Simulation summary

[PBE] CdHgW2O8 [#3]: hole mass (harmonic mean over directions) = 1.113 m_e
[PBE] SnGe3Si2N8 [#44], (001) in-plane biaxial strain of -2%: hole mass (harmonic mean over directions) = 0.953 m_e
[r2SCAN] HfSi4C5 [#156]: hole mass (harmonic mean over directions) = 0.444 m_e
[LDA] HfSi2N4 [#160], keeping the GeSi2N4 lattice: hole mass (harmonic mean over directions) = 0.940 m_e
[r2SCAN] ordered Mg0.25Zn0.75O [#6], +1.5% biaxial (010) strain at constant perpendicular cell length: hole mass (harmonic mean over directions) = 0.754 m_e, energy relative to the unstrained cell = 5.180 meV/atom, mean in-plane stress, positive in tension = 4.672 GPa
[r2SCAN] titanium dioxide(B), uniaxial strain ∥ [010]: -3%, transverse dimensions constant (remark: doubtful): hole mass (harmonic mean over directions) = 3.283 m_e [measured: unstrained TiO2 (anatase, I41/amd): hole mass 0.8 m_e]
[PW91] AlBN2 [#187] (remark: doubtful): hole mass (harmonic mean over directions) = 1.912 m_e
[WC] barium indate (Ba2In2O5) [#46], -2% axial strain in the [100] direction (remark: doubtful): hole mass (harmonic mean over directions) = 0.771 m_e